DFT results

cubic CaF$_2$
functional: DFT-r2SCAN
speed of sound (longitudinal, polycrystalline): 6.855 km s⁻¹
transverse sound velocity v$_t$ of the polycrystalline aggregate: 3.738 km s⁻¹
elastic Debye temperature θ$_D$: 521.4 K
lab value: longitudinal speed of sound 6.66 km/s (fluorite, polycrystal), transverse speed of sound 3.66 km/s (fluorite, polycrystal), Debye temperature 470 K (calorimetric, Debye fit near T = 0.3 theta)

La2AgSi (Pmmm)
functional: DFT-HSE06
ΔE$_f$: -0.46 eV per atom